r²SCAN+SOC run on MgLa2Y (space group P4mm, no. 99) finished: DOS within ~0.4 eV of E_F = 1.246 states/eV per atom